Simulation summary

* Fe1 Mn1 Pt1 (space group Cm): SCAN density of states N(E) averaged over approximately EF ± 0.4 eV 0.845 states/eV per atom, maximum spin magnetic moment on a single atom 3.532 Bohr magnetons
* Cr2 N2 Nb1 W1 (space group P4/nmm), (100) in-plane biaxial strain of +0.75%: r²SCAN density of states N(E) averaged over approximately EF ± 0.4 eV 0.387 states/eV per atom, strain-induced change in total energy 2.084 meV per atom, average in-plane stress (tensile positive) 4.078 GPa
* C1 Hf1 N2 W2 (space group P3m1), at 2 gigapascals: PBEsol density of states N(E) averaged over approximately EF ± 0.4 eV 0.447 states/eV per atom
* Mo3 Re1 S8 (space group Imm2), +1.5% biaxial strain in (010), no Poisson relaxation: PBEsol density of states N(E) averaged over approximately EF ± 0.4 eV 0.257 states/eV per atom
* Ir5 Pt1 W6 (space group Pmm2), at 10 gigapascals: PBE density of states N(E) averaged over approximately EF ± 0.4 eV 0.554 states/eV per atom
* Al1 Ni1 Ti1 (space group Amm2), +3% strain applied along the [010] axis: LDA density of states N(E) averaged over approximately EF ± 0.4 eV 1.015 states/eV per atom, spin polarisation of the electronic states near the Fermi level 4.97 %, maximum spin magnetic moment on a single atom 0.352 Bohr magnetons, strain-induced change in total energy 8.600 meV per atom, uniaxial stress σ (positive in tension) 6.870 GPa
* ordered NbW0.5Mo0.5S4 (space group Pmm2), +2% biaxial strain in (010), no Poisson relaxation: optB88-vdW density of states N(E) averaged over approximately EF ± 0.4 eV 0.422 states/eV per atom
* TiPd (space group Pmma), at 9 GPa: LDA density of states N(E) averaged over approximately EF ± 0.4 eV 1.151 states/eV per atom
* TaZr2MoB8 (space group Pmmm): WC density of states N(E) averaged over approximately EF ± 0.4 eV 0.282 states/eV per atom
* C3 Nb1 Ta1 Ti1 (space group P3m1): TPSS density of states N(E) averaged over approximately EF ± 0.4 eV 0.320 states/eV per atom
* Hf1 Si8 Ta1 Ti2 (space group Pm), at 8 gigapascals: r²SCAN density of states N(E) averaged over approximately EF ± 0.4 eV 0.314 states/eV per atom
* Ti2SnMoS8 (space group P3m1): PBE+D3(BJ) density of states N(E) averaged over approximately EF ± 0.4 eV 0.307 states/eV per atom
* Mo1 Re1 S8 Sn2 (space group Pmm2), +1% strain applied along the [001] axis: PBE density of states N(E) averaged over approximately EF ± 0.4 eV 0.339 states/eV per atom
* Ba2 Cu3 Lu1 O6 (space group P4/mmm), +1.6% strain applied along the [001] axis: r²SCAN (remark: doubtful) density of states N(E) averaged over approximately EF ± 0.4 eV 0.224 states/eV per atom
* ordered SnTe1.5S0.5 (space group Cm), (010) in-plane biaxial strain of -3%: LAK density of states N(E) averaged over approximately EF ± 0.4 eV 0.349 states/eV per atom
* Cr1 N1 (space group I4/mmm), at 5 gigapascals: PBE (remark: doubtful) density of states N(E) averaged over approximately EF ± 0.4 eV 0.551 states/eV per atom